First-principles data

We ran r2SCAN on Ti(Mn) in purpurite (manganese(III) orthophosphate) (25% Ti-doped) (remark: not the ground state) and found that its calculated maximum bandgap in the neighbourhood of the Fermi energy is 0.544 eV and its calculated energy gap between occupied and unoccupied states is 0.000 eV.
We ran HSE12 on an isolated sheet of TiSn2Pt2Se10 (titanium tin platinum selenide) and found that its calculated maximum bandgap in the neighbourhood of the Fermi energy is 1.151 eV and its calculated energy gap between occupied and unoccupied states is 1.151 eV.
We ran r2SCAN+rVV10 on Fe(Al) in chalcopyrite silver thioaluminate [I-42d] (10% Fe-doped) and found that its calculated maximum bandgap in the neighbourhood of the Fermi energy is 1.019 eV and its calculated energy gap between occupied and unoccupied states is 1.019 eV. Experimentally, undoped AgAlS2 (chalcopyrite, I-42d) has a band gap of 3.13 eV.
When Sr2GeO4 (strontium orthogermanate) [Fddd] is calculated with PBEsol, the calculated maximum bandgap in the neighbourhood of the Fermi energy is 3.493 eV and the calculated energy gap between occupied and unoccupied states is 3.493 eV.